{"compound": "Hg3AsS4Br", "space_group": "P63mc", "method": "r2SCAN", "remark": "signs depend on the cell's orientation", "ions' part of the Pockels coefficient (r33) [pm/V]": 3.66, "ions' part of the Pockels coefficient (r51) [pm/V]": -3.19, "ions' part of the Pockels coefficient (r13) [pm/V]": 0.26}
{"compound": "Ba4Nb2TeO12", "space_group": "R3m", "method": "r2SCAN", "remark": "signs depend on the cell's orientation", "ions' part of the Pockels coefficient (r51) [pm/V]": -8.17, "ions' part of the Pockels coefficient (r33) [pm/V]": -5.51, "ions' part of the Pockels coefficient (r13) [pm/V]": -3.31, "ions' part of the Pockels coefficient (r22) [pm/V]": -3.62}